DFT results

With hybrid DFT (HSE06), we obtain for Mg2ScMoO6 in P1 a calculated band gap of 1.93 eV.
With hybrid DFT (HSE06), we obtain for vanadium diselenide in C2/m a calculated band gap of 0.00 eV.
With hybrid DFT (HSE06), we obtain for C12H14Cl2N4Pd2 in P21/c a calculated band gap of 2.02 eV.
Calculations on Ag2CuSbSe4 in I-42m with hybrid DFT (HSE06) yield a calculated band gap of 0.00 eV.